DFT results

compound; space group; case; functional; remark; result
hydroxylated monoclinic HfO2(-111), with 2.3 terminal OH and 2.3 bridging OH per nm²; -; "N atom (in C10H24N3W; bonded to C and W, and to Hf of the surface) of the adsorbed product of the step O-H* + W(NtBu)2(NMe2)2 → O-W(NtBu)2(NMe2)* + HNMe2, coverage 0.76 per nm²"; r²SCAN+rVV10; the product may have lower forms; "d_N-C 1.50 Å; d_N-W 1.89 Å; N–Hf bond length to the surface 2.29 Å; height above the topmost non-hydrogen atom of the adsorbate-free surface 0.7 Å"
pristine hexagonal La₂O₃(0001); -; N atom (bonded to 2 C and Hf) of intact adsorbed Hf(NMe2)4, coverage 0.83 per nm²; r²SCAN+rVV10; -; "d_N-C 1.45 Å; d_N-Hf 2.10 Å; height above the topmost non-hydrogen atom of the adsorbate-free surface 4.5 Å"
bare Ru(0001) surface; -; N atom (bonded to C and Mo, and to 2 Ru of the surface) of intact adsorbed Mo(NtBu)2(NMe2)2, coverage 0.63 per nm²; r²SCAN+rVV10; partly dissociated, with a bond stretched by over 18%; "d_N-C 1.50 Å; d_N-Mo 2.10 Å; closest N–Ru contact distance to the surface 2.13 Å; longest N–Ru bond length to the surface 2.21 Å; height above the topmost non-hydrogen atom of the adsorbate-free surface 1.9 Å"
4H-SiC; P63mc; As on Si's site next to interstitial N, 4H polytype, charge +1, C1 symmetry; HSE06 at r²SCAN's lattice; -; bond length r(N–C) in the defect centre 1.349 Å
bare Ir(111) surface; -; "N atom (bonded to 2 C and Zr; one of 2 alike) of intact adsorbed Zr(NEtMe)4, coverage 0.63 per nm²"; r²SCAN+rVV10; -; "d_N-C 1.46 Å; d_N-Zr 2.08 Å; height above the topmost non-hydrogen atom of the adsorbate-free surface 3.9 Å"